In4NP2As (space group P-4m2) by PET-OMat-S (machine-learned potential) => lowest q = 0 optical phonon frequency ν_opt (minus sign if imaginary) 47.74 cm-1
tetragonal AuHf2Nb (space group P4/mmm, no. 123) by DFT (PBEsol) => lowest q = 0 optical phonon frequency ν_opt (minus sign if imaginary) 94.67 cm-1